According to scalar-relativistic r2SCAN, the selenium–tin neutral-atom pair in isolation (unrestricted formalism, lowest electronic state obtained) has a N_α − N_β at R = 0.8 Å of 0.00, a N_α − N_β at R = 0.9 Å of 0.00, a N_α − N_β at R = 1 Å of 0.00, a N_α − N_β at R = 1.1 Å of 0.00, a N_α − N_β at R = 1.2 Å of 0.00 and a N_α − N_β at R = 1.3 Å of 0.00.
At the rev-vdW-DF2//r2SCAN+rVV10 level, BuOH adsorbed on Si0.5Ge0.5(100)-(2×1), with one H on each dimer atom (coverage 0.82 per nm², intact) (remark: not checked against measurements; one random arrangement of the alloy) shows an adsorption energy, negative when adsorption is favourable of -0.39 eV.